Simulation summary

## As4Se2S3 in C2/c, (010) surface plane, S-terminated, with Se2S2 beneath, from the bulk band edges
HSE results
electron affinity χ: 4.00 eV

## InBi3S6 in Cmc2_1, (110) surface plane, S-terminated, with Bi beneath, from the bulk band edges
HSE results
electron affinity χ: 4.23 eV

## AlNaTe2 in I4/mcm, (110) surface plane, terminated by a half-occupied layer of Na, with Te beneath, from the bulk band edges
HSE results
electron affinity χ: 2.28 eV

## AuPO4 (gold(III) phosphate) in C2/c, (001) surface plane, terminated by a half-occupied layer of Au, with O beneath, from the bulk band edges
HSE results
electron affinity χ: 4.11 eV

## Mn2GeS4 in Pnma, (100) surface plane, Mn-terminated, with 2 S beneath, from the bulk band edges
r²SCAN results
electron affinity χ: 4.81 eV

## monoclinic zirconium dioxide in P2_1/c, (11-1) surface plane, O-terminated, with O and O beneath, from the bulk band edges
r²SCAN results
electron affinity χ: 2.97 eV
observed: ZrO2 (phase not stated): electron affinity = 2.07 eV

## PtPbF6 in R-3m, (10-10) surface plane, F-terminated, with 2 F and PbPt beneath, from the bulk band edges
HSE results
electron affinity χ: 5.70 eV

## CoZnSr3O6 in C2/c, (001) surface plane, Sr-terminated, with O beneath, from the bulk band edges
r2SCAN+U results
electron affinity χ: 2.54 eV

## GdAG garnet, (110) surface plane, terminated by a half-occupied layer of Al, with O beneath, from the bulk band edges
r²SCAN results
electron affinity χ: 2.39 eV

## Sr5(PO4)3F in P63/m, (10-10) surface, ending in SrO2 over Sr2O, from the bulk band edges
r²SCAN results
electron affinity χ: 0.03 eV

## BaAg2GeS4 in I-42m, (001) surface, ending in half a plane of Ag over 2 S, from the bulk band edges
r²SCAN results
electron affinity χ: 3.94 eV

## Mg7Ba6F26 in Immm, (011) surface plane, F-terminated, with Mg beneath, from the bulk band edges
r²SCAN results
electron affinity χ: 0.27 eV

## AlIn7As8 in F-43m, (110) surface plane, As-terminated, with In4As2 beneath, from the bulk band edges
r2SCAN+rVV10 results
electron affinity χ: 4.73 eV

## 3R-gallium(II) selenide, (0001) surface plane, Se-terminated, with Ga beneath, from the bulk band edges
r2SCAN+rVV10 results
electron affinity χ: 3.84 eV
observed: GaSe (phase not stated): electron affinity = 3.35 eV

## Ba2YAg5S6 in C2/m, (10-1) surface, ending in Ag over Ag, from the bulk band edges
HSE results
electron affinity χ: 2.74 eV

## Zn2GeO4 (zinc germanate) in R-3, (21-31) surface plane, Zn-terminated, with Zn and O beneath, from the bulk band edges
r²SCAN results
electron affinity χ: 4.68 eV

## perovskite copper(II) selenite, (110) surface plane, O-terminated, with Se, O, O and 2 Cu beneath, from the bulk band edges
r²SCAN results
electron affinity χ: 5.64 eV

## Cd3Se2S in Cc, (010) surface, ending in Cd2Se2 over Cd2SeS, from the bulk band edges
r2SCAN+rVV10 results
electron affinity χ: 4.94 eV

## CrBeCe3S7 in P6_3, (10-11) surface plane, S-terminated, with Be, a half-occupied layer of S, S and Ce beneath, from the bulk band edges
r²SCAN results
electron affinity χ: 4.33 eV

## RbInP2O7 in P21/c, (001) surface, ending in half a plane of O over O, from the bulk band edges
r²SCAN results
electron affinity χ: 2.75 eV

## InYSr2S5 in Cmc2_1, (100) surface plane, InYSr2S5-terminated, with InYSr2S5 beneath, from the bulk band edges
r²SCAN results
electron affinity χ: 3.02 eV

## Ca6Ni5O15 in P21, (010) surface, ending in Ca over O, from the bulk band edges
r2SCAN+U results
electron affinity χ: 3.29 eV

## Sn2Mg2AsP3 in C2, (100) surface plane, terminated by a half-occupied layer of P, with MgSn beneath, from the bulk band edges
HSE results
electron affinity χ: 3.90 eV

## AlGa2InO6 in C2/c, (001) surface plane, O-terminated, with 2 O beneath, from the bulk band edges
HSE results
electron affinity χ: 4.34 eV